crystal & space group & system & theory & result \\
\hline
SnGeS2Te2 & Pm & - & PBE+D3 & calculated VBM–CBM gap 0.00 eV \\
Be12Co & I4/mmm & -1.5% equibiaxial strain in (001) & WC & electronic density of states near the Fermi level (within about 0.4 eV) 0.166 states/eV per atom; E(ε) − E(0) 4.451 meV/atom; average in-plane stress (tensile positive) -5.971 GPa \\